First-principles data

Within PBEsol on rescaled r2SCAN geometries, an interstitial N atom (Nᵢ) in aluminum (Fm3̄m) (NH₃ and H₂ partial pressures of 1 bar each, compound formation neglected) (remark: the same calculation in r2SCAN missed its lab check on heats of solution; beyond the dilute limit, so only a formal value) is found to have a log10 of the solubility in N atoms per host atom (100 °C) of 0.8, a log10 of the solubility in N atoms per host atom (400 °C) of 1.1 and a log10 of the solubility in N atoms per host atom (800 °C) of 1.4.
A surface O atom (bonded to Zn and Ga, and to Si of the adsorbate; 0.5 Å below the adsorbate-free surface's top heavy atom) beside intact adsorbed SiH(NMe2)3 on pristine surface of amorphous InGaZnO₄ (θ = 0.86 nm⁻²) was studied in PBEsol ΔSCF on r2SCAN+rVV10 geometries (remark: its lab check passed, but had no case like this; one small patch, and a learned potential made the glass; at best metastable, as a reacted form is lower; a bond of the surface opens), where its core-level O 1s binding energy (from the vacuum level of the adsorbate-free surface, calibrated to one measured line) equals 535.98 eV and its core-level O 1s binding-energy shift (relative to the substrate's own line) equals -0.11 eV.
the reaction Ni(EtCp)2* → Ni(cyclo[C(CHCH3)CHCHCHCH])(EtCp)* + H* on Si-terminated NiSi2(111) was studied in r2SCAN+rVV10//rev-vdW-DF2 (remark: this method puts whole depositions too far uphill), where its reaction energy (each species adsorbed separately) equals -0.42 eV.
Within rev-vdW-DF2 with spin-orbit coupling, a parallel-stacked MoSe₂-on-WSe₂ heterobilayer in the AbA CaC configuration (sites lettered from the bottom, anions in capitals, strained to a common lattice, doped by two symmetric gates, carriers at 300 K, atoms held fixed, steps are vacuum above minus below, each extrapolated to the plane midway between the outermost atoms) (remark: the same calculation in r2SCAN+rVV10 missed its lab check) is found to have an electrostatic potential step with 3×10¹³ electrons per cm² of -74.1 mV.
Within DFT-r2SCAN, an O atom (bonded to 1 In and 3 Zn; 3.20 Å from the defect) at interstitial H (charge -1; as a hydroxyl; nearest metals Zn at 2.3 Å, Zn at 2.6 Å, Zn at 2.6 Å, Zn at 2.6 Å and Zn at 2.7 Å) in indium zinc oxide (amorphous, 1 In per 2 Zn) (remark: such values missed their lab check; a learned potential made the glass; it may ionize in a larger cell; metals trap two of the electrons, and in HSE06 such forms are almost never as stable as charge +1; the sign means little, as η is near 1) is found to have a quadrupole coupling C_Q of ¹⁷O of 2.49 MHz and a field-gradient asymmetry η of 0.99.
The coherent twin interface on the (111) plane in aluminum antimonide (F4̄3m) (rotational twin, n-type, carrier concentration 10×10^20 cm^-3) was studied in DFT-r2SCAN (remark: not checked against measurements), where its fault energy equals 10.1 mJ/m².
Within transition-state theory on optB88-vdW//r2SCAN+rVV10, tricarbonyl(trimethylenemethane)ruthenium adsorbed on a full inhibitor layer of ethanol (bound by EtOH + OH* → C2H5O* + H2O; 4.1 per nm²) on amorphous TiO₂ with 4.1 OH/nm² (in-plane cell area 1.46 nm², pressure of the gas 10 Pa) (remark: not checked against measurements; one patch of a glass that a learned potential made; with estimated vibrations) is found to have a log10 of the equilibrium fractional coverage by the intact molecule, ignoring reactions (250 °C) of -6.3.
Within DFT-HSE06, a N-on-O substitution (N_O) in periclase (magnesium oxide) (charge 0, spin 1/2, about D3d symmetry, nucleus: O with 6 Mg at 2.08 to 2.11 Å, 3.01 Å from the atom with the most spin, mean of 6 alike) is found to have a principal ¹⁷O hyperfine value (smallest in size) of 1.40 MHz, a principal ¹⁷O hyperfine value (middle in size) of 1.74 MHz, a principal ¹⁷O hyperfine value (largest in size) of 1.81 MHz and a core-polarization part of the isotropic ¹⁷O hyperfine coupling of -0.16 MHz.
The reaction O-AlEt2* + H2O → O-AlEt(OH)* + C2H6 (co-reactant's ligand exchange; following O-H* + AlEt3 → O-AlEt2* + C2H6; the grafted Al is bonded to one O and one OH of the surface) on hydroxylated α-cristobalite SiO₂(101) with 4.9 single silanols per nm² (surface cell area 1.63 nm²) was studied in r2SCAN+rVV10, where its length of the new Al-O bond in the product equals 1.70 Å and its length of the new H-O bond in the product equals 0.99 Å.
Within DFT-HSE06, interstitial F next to interstitial H in monoclinic HfO2 (P21/c) (net spin 0 μB at charge 0 and 1 μB at charge -1) (remark: one charge is never the lowest (negative U); from an extrapolated curve; such values missed their lab check) is found to have a relaxation energy (charge -1, from the geometry of charge 0) of 0.87 eV and a Huang Rhys factor (charge -1, from the geometry of charge 0) of 25.
the gas-phase ion-pair formation e⁻ + ReO2Cl2 → ReOCl2⁺ + O⁻ + e⁻ was studied in ωB97M-V//ωB97X-D3(BJ) (remark: not checked against measurements; a ground state's spin is unsure), where its thermochemical threshold energy at 0 K equals 13.14 eV.
Within harmonic transition-state theory on RPBE//rev-vdW-DF2, OBO(a) → BO(a) + O(a) on the Ir(111) facet is found to have a log10 of the forward rate constant in s⁻¹ (200 °C) of -4.2, a log10 of the forward rate constant in s⁻¹ (300 °C) of -1.2, a log10 of the forward rate constant in s⁻¹ (400 °C) of 0.9 and a log10 of the backward rate constant in s⁻¹ (300 °C, per site at unit coverages) of 2.8.
Within r2SCAN+rVV10, wurtzite-structure GaN with 8.33% of its cation sites occupied by La (biaxially strained (-3%) (0001) film, single Ga₄₄La₄N₄₈ SQS, coherent polarization reversal through the layered hexagonal phase) is found to have a mean travel of the anions relative to the cations of 1.394 Å and an effective charge of an anion over its travel of -2.88 e.
electron-induced heterolytic cleavage of gas-phase VCl into the V cation and the Cl anion was studied in ωB97M-V//ωB97X-D3(BJ) (remark: not checked against measurements), where its thermochemical threshold energy at 0 K equals 7.31 eV.
Si on the N site neighboring a vacancy on the N sublattice (Si_N–V_N) in β-silicon nitride (charge +2, on the N site with 3 Si at 1.73 to 1.74 Å and the N site with 3 Si at 1.73 Å, atom: Si with 1 N at 1.91 Å and 3 Si at 2.18 to 2.19 Å, part of the defect) was studied in DFT-r2SCAN (remark: leaves out electrons in basins with no nucleus), where its Bader charge of Si (ground state) equals 1.76 e and its change in the Bader charge of Si (from the perfect crystal) equals -1.32 e.
Within DFT-PBEsol, ScRu₃C (Pm3̄m) (remark: not checked against measurements) is found to have a product ρλ of resistivity and mean free path (constant mean free path) of 12.2 ×10⁻¹⁶ Ω m².
Mo in place of one N atom 2.1 Å below the TiN(100) surface was studied in r2SCAN+rVV10 on rescaled rev-vdW-DF2 geometries (remark: the same calculation in rev-vdW-DF2 missed its lab check on pure metals; metastable, as a structure with a displaced host atom lies over 1 eV lower), where its substitution energy (Mo taken from solid Mo, N returned to gaseous NH3 minus 3/2 H2) equals 10.66 eV and its segregation energy (from the like site 4.3 Å deep, negative if this site is favored) equals 0.25 eV.
The reaction Si-O + HF → Si-F + H-O of one molecule with one Si-O bond in SiCO glass without hydrogen (carbon content 9 at.%, represented by Si₄₂C₁₀O₆₄) (for one representative 1.63 Å Si–O bond, attacked Si coordinated by 4 O, leaving O by 2 Si, Si–O–Si angle 134°) was studied in r2SCAN+rVV10 (remark: barely checked against measurements; the glass is a bond-switching model; probably about 0.2 eV too low, to judge by coupled cluster on molecules; the attacked bond doesn't fully break), where its transition-state energy (relative to the free gas and the empty glass) equals 0.69 eV and its activation barrier (from the molecule's lowest state beside the bond) equals 1.14 eV.
Within HSE06 on r2SCAN geometries, a Zn atom (neighbours O at 1.92, 1.94 and 2.03 Å; nearest metal Zn at 2.84 Å; 1.9 Å from the defect) at an O vacancy (charge +1; the missing O was bonded to 4 Zn; nearest metals Zn at 1.9 Å, Zn at 2.1 Å, Zn at 2.3 Å, Zn at 3.1 Å and In at 3.5 Å) in amorphous mixed oxide of indium, gallium and zinc in the atomic proportions 1:1:4 (remark: a learned potential made the glass; this form is never the stable one in HSE06) is found to have a net s spin on the atom (in its PAW sphere) of 0.040 electrons, a net p spin on the atom (in its PAW sphere) of 0.038 electrons and a net d spin on the atom (in its PAW sphere) of 0.009 electrons.
a lone hydrogen adatom on otherwise adsorbate-free β-Mo₂N(001) was studied in rev-vdW-DF2 (remark: not checked against measurements), where its adsorption energy from the free atom (negative if bound) equals -2.899 eV.
the reaction Ti(CH3)2Cp2* → Ti(CH3)Cp2* + CH3* on Si-terminated C54-TiSi2(111) was studied in optB88-vdW//rev-vdW-DF2 (remark: this method puts whole depositions too far uphill), where its reaction energy (each species adsorbed separately) equals -0.74 eV.
Within ωB97M-V/C-PCM//B3LYP-D4, the reaction in water in which HF, acting with HCl, cleaves the Si–Ge bond of a SiH₂(GeH₃)-GeH₃ cluster used to model SiGe (microsolvated by 3 additional H2O, c(preassociated etchant) = 1 mol/L, direct path without an adduct) (remark: this method missed its lab check; ωB97M-V's barriers for Ge and SiGe are far above those from measured etch rates) is found to have a Gibbs energy barrier at 25 °C (largest rise from the reactants or any minimum reached first) of 137.7 kJ/mol and a log10 of the Eyring rate per bond in s⁻¹ (25 °C, 1 mol/L of preassociated etchant) of -11.3.
Within DFT-HSE06, δ-Pd₂Al₃ (P3̄m1) (r2SCAN-relaxed structure) is found to have a mean Fermi velocity of 11.6 ×10⁵ m/s.
Within DFT-HSE06, an extra hydrogen atom in an interstitial position near the (001) Si/SiO₂ boundary (atomistic model 2) (7.3 Å deep in the Si from interface 1, bonds to 2 Si at charge +1 vs. 1 Si at charge -1) (remark: one site in one model; a metastable level; its depth differs with its charge; this method missed its lab check; includes rebonding) is found to have a vertical level above valence band of Si (charge -1 to 0) of 0.34 eV, a relaxation energy after the vertical transition (charge -1 to 0) of 0.30 eV and a mass-weighted displacement ΔQ between the charge states (0/-1) of 5.1 amu^½ Å.